DFT results

[PET-OMAD-S (machine-learned potential)] Mg3ZnN (R-3m), neutral N-on-Zn antisite, 40-atom cell, from the pure elements: ΔE_f = -0.38 eV
[PW91] InGa2As3 (P3m1), neutral Cu interstitial, 24-atom cell, from the pure elements (remark: doubtful: it includes the strain energy of another functional's geometry): ΔE_f = 1.33 eV
[BLYP+D3] Ge3Si3N8 (Imm2), neutral N interstitial, 28-atom cell, from the pure elements (remark: doubtful: it includes the strain energy of another functional's geometry): ΔE_f = 5.83 eV
[r²SCAN+rVV10] cubic ordered SrSe0.75S0.25 (Pm-3m, No. 221), neutral S-on-Se antisite defect, relative to the pure elements, supercell of 32 atoms (remark: doubtful: it includes the strain energy of another functional's geometry): ΔE_f = -0.25 eV
[MACE-MPA-0 (machine-learned potential)] AlTaCSi (R3m), neutral Si vacancy, 28-atom cell, from the pure elements: ΔE_f = 0.72 eV
[DFT (r2SCAN)] rhombohedral ordered Sc0.8In0.2N (R-3m, No. 166), neutral N vacancy defect (site 2 of 3), relative to the pure elements, supercell of 30 atoms (remark: doubtful): ΔE_f = 2.55 eV
[PET-OMat-S (machine-learned potential)] WN (P63mc), neutral B interstitial, 36-atom cell, N-rich: ΔE_f = 0.29 eV
[r²SCAN+SOC] LiAu2 (P-3m1), neutral Li vacancy, under +1.2% of biaxial strain in the (0001) plane ({111} on the underlying cubic axes), 27-atom cell, Li-rich (remark: doubtful: it includes the strain energy of another functional's geometry): ΔE_f = 1.17 eV
[SevenNet-l3i5 (machine-learned potential)] cubic ordered Ta0.5Nb0.5Co2 (F-43m, No. 216), neutral Co vacancy defect, relative to the pure elements, supercell of 24 atoms: ΔE_f = 1.59 eV
[PET-OMat-S (machine-learned potential)] tetragonal BaLiAgGeSe4 (I-4, No. 82), neutral Li vacancy defect, relative to the pure elements, supercell of 32 atoms: ΔE_f = 2.10 eV
[DFT (PBEsol)] fluorite-type nickel disilicide, neutral C interstitial defect, 24-atom simulation cell, Ni-rich chemical potentials: ΔE_f = 3.77 eV
[DFT (PBE)] tetragonal KIn2Ga2 (I4/mmm, No. 139), neutral K-on-In antisite defect, relative to the pure elements, supercell of 25 atoms (remark: doubtful: it includes the strain energy of another functional's geometry): ΔE_f = 1.19 eV